{"compound": "Sr3Al2Si2", "space_group": "Immm, no. 71", "system": "p-type carriers", "method": "HSE06 + spin-orbit coupling", "Seebeck coefficient (1e+20 cm⁻³ doping, 600 K) [uV/K]": -4}
{"compound": "MoNiP2", "space_group": "P63/mmc, no. 194", "system": "free carriers (electrons)", "method": "r²SCAN + spin-orbit coupling", "remark": "The undoped crystal's own electrons and holes change the coefficient by 10 μV/K or more up to 10²¹ per cm³ at 300 K, up to 10²¹ at 600 K and up to 10²¹ at 900 K, and the second set's often at heavier doping and lower temperature too. Those values hang on the overlap, and on giving electrons and holes the same relaxation time. r2SCAN can close a real gap. HSE06 gives these bands no gap", "Seebeck coefficient (1e+18 cm⁻³ doping, 600 K) [uV/K]": -3, "Seebeck coefficient (1e+19 cm⁻³ doping, 600 K) [uV/K]": -3, "Seebeck coefficient (1e+20 cm⁻³ doping, 600 K) [uV/K]": -4, "Seebeck coefficient (1e+21 cm⁻³ doping, 600 K) [uV/K]": -6}
{"compound": "beta-LaSc3(BO3)4", "space_group": "R32", "system": "electrons", "method": "HSE06 + spin-orbit coupling", "remark": "The electrons are so heavy that they may hop rather than move in bands, which the calculation assumes", "Seebeck coefficient (1e+18 cm⁻³ doping, 600 K) [uV/K]": -821, "Seebeck coefficient (1e+19 cm⁻³ doping, 600 K) [uV/K]": -623, "Seebeck coefficient (1e+20 cm⁻³ doping, 600 K) [uV/K]": -424, "Seebeck coefficient (1e+21 cm⁻³ doping, 600 K) [uV/K]": -225}
{"compound": "Ba3SiO", "space_group": "Imma, no. 74", "system": "p-type carriers", "method": "HSE06 + spin-orbit coupling", "Seebeck coefficient (1e+18 cm⁻³ doping, 600 K) [uV/K]": 242, "Seebeck coefficient (1e+19 cm⁻³ doping, 600 K) [uV/K]": 301, "Seebeck coefficient (1e+20 cm⁻³ doping, 600 K) [uV/K]": 161, "Seebeck coefficient (1e+21 cm⁻³ doping, 600 K) [uV/K]": 85}
{"compound": "ZnO", "space_group": "P63mc", "system": "electrons", "method": "HSE06 + spin-orbit coupling", "Seebeck coefficient (1e+18 cm⁻³ doping, 600 K) [uV/K]": -405}
{"compound": "Bi4Te3S3", "space_group": "R3m", "system": "holes", "method": "HSE06 + spin-orbit coupling", "Seebeck coefficient (1e+18 cm⁻³ doping, 600 K) [uV/K]": 6, "Seebeck coefficient (1e+19 cm⁻³ doping, 600 K) [uV/K]": 55}
{"compound": "Sr6TiO8", "space_group": "Fm-3m, no. 225", "system": "free carriers (electrons)", "method": "HSE06 + spin-orbit coupling", "Seebeck coefficient (1e+18 cm⁻³ doping, 600 K) [uV/K]": -558, "Seebeck coefficient (1e+19 cm⁻³ doping, 600 K) [uV/K]": -364, "Seebeck coefficient (1e+20 cm⁻³ doping, 600 K) [uV/K]": -204, "Seebeck coefficient (1e+21 cm⁻³ doping, 600 K) [uV/K]": -129}
{"compound": "Sc2GeO5", "space_group": "C2/c, no. 15", "system": "free carriers (electrons)", "method": "HSE06 + spin-orbit coupling", "Seebeck coefficient (1e+21 cm⁻³ doping, 600 K) [uV/K]": -55}
{"compound": "57R-SiC", "system": "free carriers (electrons)", "method": "r²SCAN + spin-orbit coupling", "Seebeck coefficient (1e+18 cm⁻³ doping, 600 K) [uV/K]": -535, "Seebeck coefficient (1e+19 cm⁻³ doping, 600 K) [uV/K]": -338, "Seebeck coefficient (1e+20 cm⁻³ doping, 600 K) [uV/K]": -165, "Seebeck coefficient (1e+21 cm⁻³ doping, 600 K) [uV/K]": -74}
{"compound": "half-Heusler VCoSn", "space_group": "F-43m, no. 216", "system": "free carriers (electrons)", "method": "HSE06 + spin-orbit coupling", "Seebeck coefficient (1e+18 cm⁻³ doping, 600 K) [uV/K]": -723, "Seebeck coefficient (1e+19 cm⁻³ doping, 600 K) [uV/K]": -525, "Seebeck coefficient (1e+20 cm⁻³ doping, 600 K) [uV/K]": -328, "Seebeck coefficient (1e+21 cm⁻³ doping, 600 K) [uV/K]": -150}
{"compound": "AgCu2PS4", "space_group": "I-42m, no. 121", "system": "p-type carriers", "method": "HSE06 + spin-orbit coupling", "Seebeck coefficient (1e+18 cm⁻³ doping, 600 K) [uV/K]": 781, "Seebeck coefficient (1e+19 cm⁻³ doping, 600 K) [uV/K]": 582, "Seebeck coefficient (1e+20 cm⁻³ doping, 600 K) [uV/K]": 385, "Seebeck coefficient (1e+21 cm⁻³ doping, 600 K) [uV/K]": 193}
{"compound": "Cu2SiO3", "space_group": "Imm2, no. 44", "system": "p-type carriers", "method": "HSE06 + spin-orbit coupling", "Seebeck coefficient (1e+18 cm⁻³ doping, 600 K) [uV/K]": 827, "Seebeck coefficient (1e+19 cm⁻³ doping, 600 K) [uV/K]": 628, "Seebeck coefficient (1e+20 cm⁻³ doping, 600 K) [uV/K]": 431, "Seebeck coefficient (1e+21 cm⁻³ doping, 600 K) [uV/K]": 238}
{"compound": "Zn3Sb4O6F6", "space_group": "I-43m", "system": "holes", "method": "HSE06 + spin-orbit coupling", "Seebeck coefficient (1e+18 cm⁻³ doping, 600 K) [uV/K]": 800, "Seebeck coefficient (1e+19 cm⁻³ doping, 600 K) [uV/K]": 602, "Seebeck coefficient (1e+20 cm⁻³ doping, 600 K) [uV/K]": 403, "Seebeck coefficient (1e+21 cm⁻³ doping, 600 K) [uV/K]": 205}
{"compound": "TiP2", "space_group": "Pnma", "system": "holes", "method": "r²SCAN + spin-orbit coupling", "remark": "The undoped crystal's own electrons and holes change the coefficient by 10 μV/K or more up to 10²¹ per cm³ at 300 K, up to 10²¹ at 600 K and up to 10²¹ at 900 K, and the second set's often at heavier doping and lower temperature too. Those values, of which some even have their sign reversed, hang on the overlap, and on giving electrons and holes the same relaxation time. r2SCAN can close a real gap", "Seebeck coefficient (1e+21 cm⁻³ doping, 600 K) [uV/K]": -8}
{"compound": "MgTiIrGa", "space_group": "F-43m, no. 216", "system": "free carriers (electrons)", "method": "HSE06 + spin-orbit coupling", "Seebeck coefficient (1e+18 cm⁻³ doping, 600 K) [uV/K]": -796, "Seebeck coefficient (1e+19 cm⁻³ doping, 600 K) [uV/K]": -598, "Seebeck coefficient (1e+20 cm⁻³ doping, 600 K) [uV/K]": -401, "Seebeck coefficient (1e+21 cm⁻³ doping, 600 K) [uV/K]": -216}
{"compound": "BaCaAlF7", "space_group": "P2/c", "system": "holes", "method": "HSE06 + spin-orbit coupling", "remark": "The holes are so heavy that they may hop rather than move in bands, which the calculation assumes", "Seebeck coefficient (1e+18 cm⁻³ doping, 600 K) [uV/K]": 777, "Seebeck coefficient (1e+19 cm⁻³ doping, 600 K) [uV/K]": 578, "Seebeck coefficient (1e+20 cm⁻³ doping, 600 K) [uV/K]": 379, "Seebeck coefficient (1e+21 cm⁻³ doping, 600 K) [uV/K]": 175}